DFT results

## amorphous SiO<sub>2</sub> surface with an OH density of 4.1 nm⁻², reaction O-H* + MoOF4 → O-MoF4(OH)*, 1.45 nm² cell
r2SCAN+rVV10 results
remark: this method missed its lab check on barriers; one patch of a glass that a learned potential made; the slab has a lower form
transition-state energy relative to the adsorbed state: 0.73 eV
apparent activation energy relative to the separated reactants: -0.33 eV

## H/Si(110) at a coverage of one H on every top-layer Si atom, etch step (*Si)SiF3 + HF(g) → *SiH + SiF4(g) (HF breaking the last Si-Si back bond; once the site has reacted with 2 HF), 1.25 nm² cell
RPBE//r2SCAN+rVV10 results
remark: r2SCAN+rVV10 missed its lab check on barriers
ΔE‡ relative to the adsorbed reactants: 1.81 eV
E<sub>TS</sub> (relative to separated reactants): 1.79 eV